Calculated properties

Formula, Symmetry, System, Method, Calculated minimum direct energy gap [eV]
Pb₃ZrTi₂O₉, "Cm, no. 8", "+1% biaxial strain in the (001) plane, other dimensions held", WC, 2.557
SnGeO₄, "Pmn2₁, no. 31", -2.4% biaxial strain in the (001) plane, PBEsol, 1.004